First-principles data

With PBEsol on HSE06 geometries, we obtain for B on Ga's site next to a vacancy of Ga in zinc-blende GaAs (F-43m) (charge -1, spin 1, about Cs symmetry, nucleus: As with 1 B at 2.16 Å and 3 Ga at 2.49 Å, 3.56 Å from the atom with the most spin) (remark: the isotropic part lacks core polarization; in a test radical the isotropic part was over 25% off the all-electron value) a ⁷⁵As isotropic hyperfine coupling constant a_iso of 17.1 MHz and a ⁷⁵As anisotropic hyperfine constant b (A∥ = a + 2b) of 4.90 MHz.